We ran rSCAN on a 2D slab of tin(II) oxide (remark: doubtful: it relaxed to a cell whose proportions differ from the given one's by over 8%) and found that its EA is 2.81 eV.
We ran PW91 on a sheet of WMoSe4 (+1% biaxial strain in its plane) and found that its EA is 3.93 eV.
We ran PBEsol on a 2D slab of molybdenum(IV) telluride and found that its EA is 3.75 eV.
When a sheet of HfSSe is calculated with LAK, the EA is 4.85 eV.
When a sheet of TiS2 is calculated with rSCAN, the EA is 5.81 eV.
We ran PBE on a 2D slab of Al₂NCl (biaxial in-plane strain ε = +3%) and found that its EA is 2.79 eV.
When a 2D slab of TiSnS₄ is calculated with r2SCAN, the EA is 6.31 eV.
When a sheet of Cr2F3Cl3 is calculated with HSE03 (remark: doubtful), the EA is 4.22 eV.
We ran WC on a 2D slab of InSbSe₂Te (remark: doubtful) and found that its EA is 5.09 eV.
We ran LDA on a sheet of GeSb2Se2Te2 (remark: doubtful) and found that its EA is 4.70 eV.
When a 2D slab of BiSbSe₃ is calculated with HSE06 (remark: doubtful), the EA is 4.77 eV.
When a sheet of Hf3TiSe8 (+0.5% uniaxial strain in its plane, at right angles to a shortest lattice vector) is calculated with PBE, the EA is 5.23 eV.